Calculations on a neutral P atom on Si's site in hydrogen-covered 4H-SiC(11-20) (periodic surface cell, 1.07 nm²) with r2SCAN+rVV10 yield a mean length of the P atom's bonds to the host (in the top atomic layer) of 2.06 Å, a mean length of the P atom's bonds to the host (in the second atomic layer) of 1.82 Å, a mean length of the P atom's bonds to the host (in the third atomic layer) of 1.82 Å, a mean length of the P atom's bonds to the host (in the fourth atomic layer) of 1.81 Å, a mean length of the P atom's bonds to the host (in the fifth atomic layer) of 1.82 Å and a mean length of the P atom's bonds to the host (in the top atomic layer, without that site's H) of 1.88 Å.

Calculations on the reaction P (adatom) + Si (top layer) → P (top layer) + Si (adatom) (incorporation of an adatom) on clean Si(001)-2×1, strained by −3.0% in its plane (2.22 nm² cell) with r2SCAN+rVV10 yield a mean length of the P atom's bonds to the host (as an adatom) of 2.27 Å and a mean length of the P atom's bonds to the host (in the top layer) of 2.29 Å.

With r2SCAN+rVV10, we obtain for a neutral P atom on Si's site in clean Si(001)-2×1, with its top layer of As (2.36 nm² cell) a mean length of the P atom's bonds to the host (in the second atomic layer) of 2.43 Å, a mean length of the P atom's bonds to the host (in the third atomic layer (between the dimer rows)) of 2.39 Å, a mean length of the P atom's bonds to the host (in the third atomic layer (under a dimer row)) of 2.29 Å, a mean length of the P atom's bonds to the host (in the fourth atomic layer (between the dimer rows)) of 2.38 Å, a mean length of the P atom's bonds to the host (in the fourth atomic layer (under a dimer row)) of 2.31 Å and a mean length of the P atom's bonds to the host (in the sixth atomic layer) of 2.35 Å.

Calculations on a neutral P atom on N's site in H-covered AlN(0001)-2×2 with N adatoms (1.00 nm² cell) with r2SCAN+rVV10 yield a mean length of the P atom's bonds to the host (in an adatom's place) of 2.44 Å, a mean length of the P atom's bonds to the host (in the second atomic layer) of 2.36 Å, a mean length of the P atom's bonds to the host (in the fourth atomic layer) of 2.20 Å and a mean length of the P atom's bonds to the host (in the sixth atomic layer) of 2.34 Å.

Calculations on a neutral P atom on C's site in H-covered diamond(001)-2×1 (periodic surface cell, 1.01 nm²) with r2SCAN+rVV10 (remark: a carrier lies partly on the slab's underside; includes a rearrangement of the surface) yield a mean length of the P atom's bonds to the host (in the top atomic layer) of 1.88 Å and a mean length of the P atom's bonds to the host (in the top atomic layer, without that site's H) of 1.86 Å.